DFT results

formula; space group; system; method; remark; result
TlScF6; R-3; pressure: 10 GPa; HSE06; -; calculated minimum direct energy gap 6.402 eV
WCo; Pmma; -; HSE06; -; lowest q = 0 optical phonon frequency ν_opt (minus sign if imaginary) 58.35 cm-1
ordered In0.75Al0.25As0.75Sb0.25; R3m; -; HISS+SOC; doubtful: so small a gap may close between the k-points; calculated electronic band gap 0.05 eV
BeCd3Te4; Pmm2; -; v2-sregTM; -; calculated minimum direct energy gap 1.397 eV